Computed values

Crystal & Space group & System & Functional & Result \\
\hline
InSbSnS & R3m & (11-20) slab, film 7.1 angstroms in thickness & hybrid DFT (HSE06) & CBM depth below vacuum 3.85 eV \\
Cd6SrRa2As6 & P-31m & - & PET-MAD-S 1.6 (machine-learned potential) & shear modulus (VRH average) 22.89 GPa; E_Hill 59.16 GPa; highest phonon frequency at q = 0 for the cell used in the calculation 178.8 1/cm; mixing energy relative to RaCd2As2 and SrCd2As2 in the P-3m1 structure 11.16 meV/atom; ν (Hill average) 0.292; polycrystalline longitudinal elastic wave velocity v_l 3.453 km/s \\